Simulation summary

crystal, space group, case, functional, remark, energy of formation [eV]
Ga2AlAs2Sb, Cm, "neutral As-on-Al antisite (site 1 of 2), 36-atom cell, from the pure elements", DFT (PBE), doubtful, 1.75